First-principles data

diamond-cubic Ge, Sn-vacancy complex, lowest-energy configuration for each charge state by DD-r2SCAN => lowest principal value of the force dipole tensor at defect charge q = -1, Fermi level at the top of the valence band (positive when it dilates the crystal) -19.3 eV, P_2 (principal elastic dipole components ordered P_1 ≤ P_2 ≤ P_3, positive = expansive), q = -1, E_F = E_VBM -3.3 eV, P_1 in the -1 charge state for E_F = E_v (elastic dipole principal values ordered P_1 ≥ P_2 ≥ P_3, positive for dilatation of the crystal) 2.0 eV
regular Si-Si bond near the Si4O5N2/Si(001) interface with an Cl atom added, at a depth of 1.0 Å in the Si from interface 1 by TASK (remark: one site in one model; one charge is only metastable; the passivant doesn't stay bonded at the defect; the defect moves or rebonds away from this site; its rebonding leaves an atom further out short of a bond; the same calculation in HSE06 missed its lab check) => defect level (0/-1) above E_V of silicon -0.04 eV
CF adsorbed on Ru(0001) precovered with 3.9 CN per nm², 1.02 nm² cell by r2SCAN+rVV10//rev-vdW-DF2 (remark: the same calculation in rev-vdW-DF2 missed its lab check on clean surfaces) => formation energy relative to CH4(g), HF(g) and H2(g) 1.44 eV, ΔΔE_ads vs. clean surface (positive = weaker binding) 0.32 eV
H-terminated Si(111) with 7.8 H per nm² replaced by F, one impact of a neutral 25 eV Ar atom, normal incidence, impact parameter 1.72 Å to F (1.6 Å above the top) and 1.72 Å to Si (at the top), slab at 0 K by r2SCAN molecular dynamics (remark: the slab is thin for this impact; one trajectory, not a mean) => largest depth attained by Ar along the inward normal from the uppermost host atom (negative above it) -0.41 Å